rhombohedral Ga5AsSb4 [R3m, No. 160] by DFT-HSE06 -> cell volume per atom 27.7 Å^3/atom
monoclinic KAlSe2 [C2, No. 5] by PET-MAD-S 1.6 (machine-learned potential) -> cell volume per atom 34.4 Å^3/atom